{"compound": "Ti2ZrPb3O9", "space_group": "Pm", "method": "GGA-PBEsol", "lattice constant a [Å]": 5.785, "lattice constant b [Å]": 3.967, "lattice constant c [Å]": 8.937, "density [g/cm³]": 8.006, "mean distance to the nearest neighbour [Å]": 2.023, "β of the conventional cell [°]": 105.6}
{"compound": "Ge3C2S2", "space_group": "P3", "system": "+3% biaxial strain in the (0001) plane, other dimensions held", "method": "AM05", "density of states within about 0.4 eV of the Fermi level [states/eV per atom]": 0.171}
{"compound": "GaY3P4", "space_group": "Pm-3m", "system": "on the lattice of Y3InP4", "method": "r²SCAN", "shear modulus (Hill average) [GPa]": 44.95, "Young's modulus (Hill average) [GPa]": 112.8, "elastic constant C11 [GPa]": 165.2, "elastic constant C12 [GPa]": 32.42, "elastic constant C44 [GPa]": 34.47, "Poisson's ratio (Hill average)": 0.255}
{"compound": "GeCSi4N8", "space_group": "R3m", "method": "PET-OMAD-S (machine-learned potential)", "shear modulus (Hill average) [GPa]": 138.8, "Young's modulus (Hill average) [GPa]": 341.6, "elastic constant C11 [GPa]": 507.3, "elastic constant C12 [GPa]": 94.01, "elastic constant C13 [GPa]": 63.38, "elastic constant C33 [GPa]": 449.4}
{"compound": "ZnCaAsI", "space_group": "Pmm2", "method": "GGA-PBEsol", "density [g/cm³]": 3.763, "mean distance to the nearest neighbour [Å]": 2.648, "lattice constant a [Å]": 4.283, "lattice constant b [Å]": 4.770, "lattice constant c [Å]": 6.637, "mean distance from the Ca site to its 4 nearest neighbours [Å]": 2.940}
{"compound": "GdSr2SbO6", "space_group": "Fm-3m", "method": "PBE+U", "largest spin moment on one atom [μB]": 6.830}
{"compound": "beta-Nb2N", "method": "LDA", "remark": "doubtful: the k-mesh, or the interpolation on it, may be too coarse", "density of states within about 0.2 eV of the Fermi level [states/eV per atom]": 0.386}
{"compound": "VSmSb3", "space_group": "Pbcm", "method": "GGA-PBE", "volume [Å³ per atom]": 24.7}